Computed values

Compound & Case & Method & Remark & O 1s core ionization energy (relative to the vacuum level of the surface with no adsorbate, calibrated using one experimental peak) [eV] & O 1s CLS relative to the substrate component [eV] & O 1s core-level shift excluding final-state screening, relative to the same line of the substrate [eV] & O 1s final-state shift vs. the substrate line [eV] \\
\hline
bare amorphous InGaZnO4 & surface O atom (bonded to 2 Zn, and to Al of the adsorbate; 1.5 Å below the adsorbate-free surface's top heavy atom) beside the adsorbed product of the step AlMe2* → AlMe* + Me* (earlier: AlMe3 monomer dissociates at its bond to Me), coverage 0.86 per nm² & r2SCAN ΔSCF on r2SCAN+rVV10 geometries & its lab check passed, but had no case like this; one small patch, and a learned potential made the glass; the product may have lower forms & 536.39 & 0.35 & -0.14 & 0.49 \\